Computed values

## O₄SiZr (space group No. 141), (110) slab, 7.0 Å thick layer
HSE06@PBE results
calculated band-gap energy: 6.3 eV
measured: bulk O4SiZr (body-centred tetragonal, I41/amd): band gap = 6.5 eV (approximate)

## B₁₂Y (space group No. 225)
GGA-PBEsol results
calculated band-gap energy: 0.0 eV
measured: band gap = 0 eV (a metal, no gap)

## TaNbO5 (space group Pmn21), (100) surface, 5.7 Å film
DFT-LDA results
calculated band-gap energy: 2.2 eV

## LiSbSe₂ (space group No. 8), (010) slab, 5.6 Å thick layer
DFT-LDA results
calculated band-gap energy: 0.2 eV